t-phase ZrO2 (space group P42/nmc), coherent with the (101) plane of the polar phase at -1% biaxial strain, in its own most stable orientation | r2SCAN+rVV10 | effective CN of Zr 6.7 | mean bond length around Zr 2.150 Å | effective CN of O 3.3 | mean bond length around O 2.150 Å